a-NiMo (atomic ratio Ni:Mo = 55:45)
functional: r²SCAN
remark: a learned potential made the glass; this method failed its lab check
thermal conductivity κ at 100 K: 2.66 W/(m K)
thermal conductivity κ at 150 K: 3.82 W/(m K)
thermal conductivity κ at 200 K: 4.92 W/(m K)
thermal conductivity κ at 250 K: 6.00 W/(m K)
thermal conductivity κ at 400 K: 9.22 W/(m K)
thermal conductivity κ at 500 K: 11.4 W/(m K)

melt-quenched amorphous TiZrYN (atomic ratio Ti:Zr:Y:N = 55:14:12:19)
functional: r²SCAN
remark: a learned potential made the glass; some cells are partly ordered; this method failed its lab check
thermal conductivity κ at 600 K: 7.02 W/(m K)

a-ZrTiAl (atomic ratio Zr:Ti:Al = 63:27:10)
functional: r²SCAN
remark: a learned potential made the glass; this method failed its lab check
thermal conductivity κ at 100 K: 1.97 W/(m K)
thermal conductivity κ at 150 K: 2.78 W/(m K)
thermal conductivity κ at 200 K: 3.56 W/(m K)
thermal conductivity κ at 250 K: 4.33 W/(m K)
thermal conductivity κ at 400 K: 6.64 W/(m K)
thermal conductivity κ at 500 K: 8.21 W/(m K)

a-Zr3Ni
functional: r²SCAN
remark: a learned potential made the glass; this method failed its lab check
thermal conductivity κ at 600 K: 10.2 W/(m K)

a-ZrCu (atomic ratio Zr:Cu = 67:33)
functional: r²SCAN
remark: a learned potential made the glass; this method failed its lab check
thermal conductivity κ at 100 K: 2.03 W/(m K)
thermal conductivity κ at 150 K: 2.86 W/(m K)
thermal conductivity κ at 200 K: 3.65 W/(m K)
thermal conductivity κ at 250 K: 4.44 W/(m K)
thermal conductivity κ at 400 K: 6.80 W/(m K)
thermal conductivity κ at 500 K: 8.38 W/(m K)

a-CuTi (atomic ratio Cu:Ti = 74:26)
functional: r²SCAN
remark: a learned potential made the glass; some cells are partly ordered; this method failed its lab check
thermal conductivity κ at 600 K: 9.94 W/(m K)

amorphous W58Ni28Si14
functional: r²SCAN
remark: a learned potential made the glass; this method failed its lab check
thermal conductivity κ at 600 K: 9.68 W/(m K)

amorphous W45Al25Hf15Si15
functional: r²SCAN
remark: a learned potential made the glass; some cells are partly ordered; this method failed its lab check
thermal conductivity κ at 600 K: 7.66 W/(m K)

a-ZrCaHfCu (atomic ratio Zr:Ca:Hf:Cu = 41:27:23:9)
functional: r²SCAN
remark: a learned potential made the glass; the alloy has partly unmixed; this method failed its lab check
thermal conductivity κ at 600 K: 7.80 W/(m K)

melt-quenched amorphous TaCuN (atomic ratio Ta:Cu:N = 51:27:22)
functional: r²SCAN
remark: a learned potential made the glass; this method failed its lab check
thermal conductivity κ at 100 K: 1.55 W/(m K)
thermal conductivity κ at 150 K: 2.18 W/(m K)
thermal conductivity κ at 200 K: 2.78 W/(m K)
thermal conductivity κ at 250 K: 3.38 W/(m K)
thermal conductivity κ at 400 K: 5.20 W/(m K)
thermal conductivity κ at 500 K: 6.44 W/(m K)

a-NiTaP (atomic ratio Ni:Ta:P = 54:40:6)
functional: r²SCAN
remark: a learned potential made the glass; some cells are partly ordered; this method failed its lab check
thermal conductivity κ at 100 K: 1.86 W/(m K)
thermal conductivity κ at 150 K: 2.64 W/(m K)
thermal conductivity κ at 200 K: 3.39 W/(m K)
thermal conductivity κ at 250 K: 4.12 W/(m K)
thermal conductivity κ at 400 K: 6.31 W/(m K)
thermal conductivity κ at 500 K: 7.78 W/(m K)

melt-quenched amorphous WMoN (atomic ratio W:Mo:N = 56:5:39)
functional: r²SCAN
remark: a learned potential made the glass; this method failed its lab check
thermal conductivity κ at 600 K: 6.67 W/(m K)

a-WSi (atomic ratio W:Si = 65:35)
functional: r²SCAN
remark: a learned potential made the glass; this method failed its lab check
thermal conductivity κ at 100 K: 1.83 W/(m K)
thermal conductivity κ at 150 K: 2.58 W/(m K)
thermal conductivity κ at 200 K: 3.29 W/(m K)
thermal conductivity κ at 250 K: 3.99 W/(m K)
thermal conductivity κ at 400 K: 6.08 W/(m K)
thermal conductivity κ at 500 K: 7.50 W/(m K)

a-CuSi (atomic ratio Cu:Si = 66:34)
functional: r²SCAN
remark: a learned potential made the glass; some cells are partly ordered; this method failed its lab check
thermal conductivity κ at 100 K: 2.60 W/(m K)
thermal conductivity κ at 150 K: 3.70 W/(m K)
thermal conductivity κ at 200 K: 4.71 W/(m K)
thermal conductivity κ at 250 K: 5.68 W/(m K)
thermal conductivity κ at 400 K: 8.42 W/(m K)
thermal conductivity κ at 500 K: 10.2 W/(m K)

a-WYPdAl (atomic ratio W:Y:Pd:Al = 51:20:17:12)
functional: r²SCAN
remark: a learned potential made the glass; the alloy has partly unmixed; this method failed its lab check
thermal conductivity κ at 100 K: 1.62 W/(m K)
thermal conductivity κ at 150 K: 2.28 W/(m K)
thermal conductivity κ at 200 K: 2.90 W/(m K)
thermal conductivity κ at 250 K: 3.52 W/(m K)
thermal conductivity κ at 400 K: 5.40 W/(m K)
thermal conductivity κ at 500 K: 6.70 W/(m K)

a-TaTiZr (atomic ratio Ta:Ti:Zr = 69:21:10)
functional: r²SCAN
remark: a learned potential made the glass; some cells are partly ordered; this method failed its lab check
thermal conductivity κ at 600 K: 10.9 W/(m K)

a-Ca7Zr2Mg
functional: r²SCAN
remark: a learned potential made the glass; the alloy has partly unmixed; this method failed its lab check
thermal conductivity κ at 100 K: 2.46 W/(m K)
thermal conductivity κ at 150 K: 3.57 W/(m K)
thermal conductivity κ at 200 K: 4.66 W/(m K)
thermal conductivity κ at 250 K: 5.75 W/(m K)
thermal conductivity κ at 400 K: 9.03 W/(m K)
thermal conductivity κ at 500 K: 11.2 W/(m K)

a-TaNi (atomic ratio Ta:Ni = 78:22)
functional: r²SCAN
remark: a learned potential made the glass; some cells are partly ordered; this method failed its lab check
thermal conductivity κ at 600 K: 10.3 W/(m K)

melt-quenched amorphous TaSiN (atomic ratio Ta:Si:N = 36:14:50)
functional: r²SCAN
remark: a learned potential made the glass; this method failed its lab check
thermal conductivity κ at 600 K: 2.67 W/(m K)

a-NiTaSi (atomic ratio Ni:Ta:Si = 61:6:33)
functional: r²SCAN
remark: a learned potential made the glass; some cells are partly ordered; this method failed its lab check
thermal conductivity κ at 100 K: 1.82 W/(m K)
thermal conductivity κ at 150 K: 2.60 W/(m K)
thermal conductivity κ at 200 K: 3.31 W/(m K)
thermal conductivity κ at 250 K: 4.00 W/(m K)
thermal conductivity κ at 400 K: 6.00 W/(m K)
thermal conductivity κ at 500 K: 7.33 W/(m K)

a-MoWNiSi (atomic ratio Mo:W:Ni:Si = 38:18:13:31)
functional: r²SCAN
remark: a learned potential made the glass; this method failed its lab check
thermal conductivity κ at 600 K: 8.93 W/(m K)

amorphous Cu56B22P22
functional: r²SCAN
remark: a learned potential made the glass; this method failed its lab check
thermal conductivity κ at 600 K: 5.48 W/(m K)

amorphous Zr80Cu20
functional: r²SCAN
remark: a learned potential made the glass; this method failed its lab check
thermal conductivity κ at 600 K: 10.2 W/(m K)

a-Ca7Ti3
functional: r²SCAN
remark: a learned potential made the glass; the alloy has partly unmixed; this method failed its lab check
thermal conductivity κ at 600 K: 12.4 W/(m K)